With HSE06, we obtain for BaCuZnF7 (space group P2_1/c, No. 14) a theoretical E_gap of 3.2 eV.

With HSE06, we obtain for C12H13BrO3 (space group P2_1, No. 4) a theoretical E_gap of 5.2 eV.